Simulation summary

| Compound | Space group | Case | Theory | Remark | Result |
|---|---|---|---|---|---|
| Ca2OsH6 | Fm-3m, No. 225 | -1% isotropic strain within the (110) plane | DFT (r2SCAN) | - | energy relative to the unstrained cell 0.898 meV/atom; mean in-plane stress, positive in tension -1.385 GPa |
| wurtzite InP | - | +0.8% strain applied along the [1-100] axis | Vashishta (force field) | - | energy relative to the unstrained cell 0.417 meV/atom; uniaxial stress, positive in tension 0.649 GPa |
| BaSrTi2O6 | R3m, No. 160 | -1.6% isotropic strain within the (0001) plane | rigid-ion Morse (force field) | doubtful | energy relative to the unstrained cell 7.855 meV/atom; mean in-plane stress, positive in tension -6.492 GPa |
| half-Heusler ZrCoBi | - | (110) plane strained biaxially by +4.5%, remaining dimensions unchanged | CHGNet 0.3.0 (machine-learned potential) | - | energy relative to the unstrained cell 58.20 meV/atom; mean in-plane stress, positive in tension 8.535 GPa |